First-principles data

Q: What does PBEsol+D3(BJ) give for AlAgRbF₆ in C2 (remark: doubtful: it includes the strain energy of another functional's geometry)?
A: The enthalpy of formation is -2.52 eV per atom.

Q: What does RPA@r2SCAN give for RbCaCO3F in P-6m2?
A: The enthalpy of formation is -2.60 eV per atom.

Q: What does LDA give for ScSb₃Se₄Te₂ in Cm (remark: doubtful: it includes the strain energy of another functional's geometry)?
A: The enthalpy of formation is -0.50 eV per atom.

Q: What does r2SCAN+D3(BJ) give for CuCs₂Fr₂Br₃ in Cmmm?
A: The enthalpy of formation is -1.43 eV per atom.

Q: What does PBEsol give for CdNa₂Br₄ in Cmmm?
A: The enthalpy of formation is -1.39 eV per atom.

Task: estimate the rev-vdW-DF2 result for BaSrCuSb2 in Cmc21 (remark: doubtful: it includes the strain energy of another functional's geometry).
Answer: enthalpy of formation -0.73 eV per atom

Q: What does SevenNet-0 (machine-learned potential) give for TiZnLu₂O₆ in R3̄?
A: The enthalpy of formation is -2.98 eV per atom.

Task: estimate the r2SCAN result for ZrNb2Al2 in P4/mbm.
Answer: enthalpy of formation -0.37 eV per atom

Task: estimate the MS-PBEl result for Ti2MoAl2 in Amm2 (remark: doubtful: it includes the strain energy of another functional's geometry).
Answer: enthalpy of formation -0.24 eV per atom

Task: estimate the rVV10 result for Zr2TiS5Se in Cm.
Answer: enthalpy of formation -1.54 eV per atom

Task: estimate the HSE06 result for CuTi₂B₂ in P4/mbm (remark: doubtful: it includes the strain energy of another functional's geometry).
Answer: enthalpy of formation -0.62 eV per atom

Task: estimate the PBEsol result for Co₂LiP₂ in I4/mmm.
Answer: enthalpy of formation -0.74 eV per atom